First-principles data

Calculations on Rh substituting for Ti (11-fold site) in Ti (P6/mmm) (1 in 36) with vdW-DF3-opt2 yield a near-Fermi-level density of states (DOS, window half-width ≈ 0.4 eV) of 1.259 states/eV per atom. With vdW-DF-cx, we obtain for SnSb4Se7 (#164) a calculated energy gap between occupied and unoccupied states of 0.025 eV. Calculations on a two-dimensional (2D) nanosheet of MnCoSe2 (#115) (1-layer) with rVV10 (remark: doubtful) yield a formation enthalpy of -0.17 eV atom⁻¹. Calculations on a (110) film of LaSc2Al3 (about 12 Å thick (on the ordered crystal's own axes)) with DFT (r2SCAN) yield an E_vac − EF of 3.35 eV. Calculations on the neutral F interstitial in In3AlAs2Sb2 (#38) (32-atom cell, chemical potentials of the pure elements) with DFT-LDA (remark: doubtful: it includes the strain energy of another functional's geometry) yield a defect formation enthalpy ΔHf of -3.55 eV. Calculations on a (10-10)-oriented C14 Laves phase LuRe2 surface (d_slab = 13.8 Å) with hybrid DFT (HSE06) yield an E_vac − EF of 3.35 eV. Calculations on Ir2PdNi (#166) with DFT (PBEsol) yield an average volume per atom of 13.3 Å^3/atom. Calculations on substitutional In on the Zn site in orthorhombic Cu2ZnSiS4 (substitution level 1/4) with hybrid DFT (HSE06) yield a lattice parameter along the a axis of 7.543 Å, a cell parameter along the b axis of 6.457 Å, a lattice parameter c of 6.179 Å, a mean dopant-site bond length (CN = 4) of 2.645 Å and a change in cell volume per atom of 2.652 %. Calculations on substitutional Li on the Na site (8-fold site) in Na2PtSe2 (#36) (substitution level 1/12) with DFT (r2SCAN) yield a lattice parameter along the a axis of 3.706 Å, a cell parameter along the b axis of 10.63 Å, a lattice parameter c of 11.37 Å, a mean dopant-site bond length (CN = 8) of 3.059 Å and a change in cell volume per atom of -0.604 %. With TASK, we obtain for FeTi2O5 (#63) a largest atomic spin magnetic moment of 3.833 μ_B. Calculations on CsNa2I3 (C2/m) with DFT (r2SCAN) yield a density ρ of 3.806 g cm⁻³, a mean NN distance of 3.364 Å and a mean nearest-neighbour (NN) distance of sodium for a coordination number of 6 of 3.285 Å. Calculations on a (0 0 1)-oriented TaV2N surface (#12) (d_slab = 8.4 Å) with HLE17 (remark: doubtful) yield an E_vac − EF of 3.70 eV. Calculations on Ba3Mn3Zn3Se8S (#8) (distant pair) with PBE0 (remark: not the ground state; doubtful: it includes the strain energy of another functional's geometry) yield a defect pairing energy (negative when pairing is favourable) of -0.098 eV. Calculations on P substituting for S (site 1 of 3) in Ti3InS6 (P-3m1) (1 in 18) with HSEsol yield a near-Fermi-level density of states (DOS, window half-width ≈ 0.4 eV) of 0.233 states/eV per atom. Calculations on a (10-10)-oriented Sr2PtSn6 surface (#164) (d_slab = 11.6 Å) with r²SCAN+SOC (remark: doubtful) yield a near-Fermi-level density of states (DOS, window half-width ≈ 0.2 eV) of 0.377 states/eV per atom. With DFT-LDA, we obtain for a two-dimensional (2D) nanosheet of CoTeBr (#59) (1-layer) an E_vac − EF of 5.88 eV.